Calculated properties

Task: estimate the r2SCAN result for La4Gd12Al16O47 (Pm) (remark: the magnetic order is undecided).
Answer: largest atomic moment 6.90 μB, magnetisation 0.39 T and lead of parallel spins over the best other order -1 meV per magnetic atom

Q: What does r2SCAN give for CaTa8O18F6 (Pmmm)?
A: The shear modulus is 80 GPa and the Young's modulus is 188 GPa.

Q: What does HSE06 give for AgAlSnSe4 (Imma)?
A: The theoretical least direct gap is 0.79 eV, the density is 5.62 g/cm³ and the energy above competing phases is 35 meV/atom.

Q: What does r2SCAN give for Sc2TiN3 (I4/mmm)?
A: The net magnetic moment is 0.0 μB/atom.

Task: estimate the r2SCAN+U+rVV10 result for NiVTcO7 (P-3).
Answer: formation energy -1.7 eV/atom

Task: estimate the HSE06 (on a learned potential's structures, which DFT didn't relax again where its forces were small, with any size correction from that potential's own relaxations, and in HSE06's lattice) result for liebenbergite (Ni2SiO4).
Answer: migration barrier for interstitial Cu along the easiest path, by HSE06 0.96 eV

Q: What does the study of a defect (r2SCAN+rVV10, against HSE06's band edges, with one trapped carrier's self-interaction removed) give for B on C's site in Tl4SiCS6 (P-1)?
A: The defect's formation energy in mid-gap, under the growth that favours it is -0.47 eV.

Q: What does r2SCAN give for Ba2Cu4ScO3 (I4/mmm)?
A: The formation energy is -1.8 eV/atom.

Task: estimate the r2SCAN+rVV10 result for Ba3Y2O5 (I4/mmm).
Answer: formation energy -3.1 eV/atom

Task: estimate the r2SCAN+rVV10 result for Ca10Bi4O3 (I4/mmm).
Answer: density 5.21 g/cm³, energy above competing phases 82 meV/atom, cohesive energy 4.16 eV/atom and states at Fermi level 0.38 per eV per atom

Task: estimate the HSE06 result for cubic Zn2Ti3O8.
Answer: volume 11 Å³/atom

Task: estimate the r2SCAN+rVV10 result for PdSeO3 (P21/m).
Answer: shear modulus 14 GPa and Young's modulus 36 GPa

Task: estimate the HSE06 result for Hf3N4 (R-3m).
Answer: theoretical least direct gap 2.69 eV and theoretical band gap with spin-orbit coupling 2.36 eV
Experimentally, Hf3N4 (cubic (c-Hf3N4), I-43d) has a band gap of 1.8 eV.

Task: estimate the HSE06 result for La2FeInO6 (P21/c).
Answer: theoretical least direct gap 3.51 eV, density 6.90 g/cm³ and energy above competing phases 23 meV/atom

Q: What does r2SCAN give for Co4Ni5Al (Cmmm)?
A: The net magnetic moment is 1.0 μB/atom.

Q: What does r2SCAN give for HoNi5Si3 (Pnma) (remark: 4f moments left out)?
A: The net magnetic moment is 0.0 μB/atom.

Task: estimate the r2SCAN result for Sr3SiO5 (I4/mcm).
Answer: shear modulus 57 GPa and Young's modulus 143 GPa

Q: What does r2SCAN+rVV10 give for CaAc2ZrTe6 (P21/c)?
A: The bulk modulus is 44 GPa.

Q: What does r2SCAN give for the (001) surface of MoAs2S (P-1)?
A: The surface energy is 0.4 J/m2.

Q: What does r2SCAN give for the YPd4Cu6Au2(011) surface (Immm)?
A: The surface energy is 1.5 J/m2.

Q: What does r2SCAN give for the Sc5Hf6N12(0001) surface (P-3m1) (remark: on (0001), O next to Hf, H to N)?
A: The energy of H2O's fragments side by side in r2SCAN is -1.49 eV.

Task: estimate the r2SCAN result for Ti3WN4 (I-43m).
Answer: formation energy -1.5 eV/atom

Task: estimate the r2SCAN+rVV10 result for fcc La (Fm-3m).
Answer: mean surface energy of the equilibrium shape 0.89 J/m², flatness of the equilibrium shape 1, elongation of the equilibrium shape 1, sphericity of the equilibrium shape 0.96 and formation energy of a 5 nm particle 0.256 eV per atom

Q: What does r2SCAN give for LuScPd (Pnma)?
A: The bulk modulus is 82 GPa.